Simulation summary

With r2SCAN, we obtain for Tb3Tl5 [Cmcm, #63] a Tb 5d PDOS at E_F (states/eV/Tb atom) of 0.71, a Tl 6s PDOS at E_F (states/eV/Tl atom) of 0.034 and a Tl 6p PDOS at E_F (states/eV/Tl atom) of 0.28.

With r²SCAN+rVV10, we obtain for Ba2SSe3Ti [Immm, #71] an average partial charge on barium by Bader partitioning of 1.47 e, an average partial charge on titanium by Bader partitioning of 1.79 e, an average partial charge on selenium by Bader partitioning of -1.19 e and an average partial charge on sulfur by Bader partitioning of -1.16 e.

With HSE06, we obtain for Ag3BSe4 [Pmn21, #31] a computed band gap E_g of 0.0 eV.

Calculations on O6SbSnV [P-31c, #163] with r²SCAN+U yield a mean V spin moment together with the spin it induces in its surroundings of 2 μ_B.